compound; symmetry; system; theory; remark; net spin magnetic moment per cell [μB]; largest on-site spin moment [μB]
ScIn3Al4N8; #5; neutral vacancy on the In sublattice (site 1 of 2), simulation box of 32 atoms; r²SCAN; doubtful: the cell, or its vacuum, may be too small for this result; 1; 0.630